crystal  symmetry  theory  real dielectric function ε<sub>1</sub>(633 nm)  ε″(633 nm)
CaRh4Sn6  I-42m  r2SCAN  17  20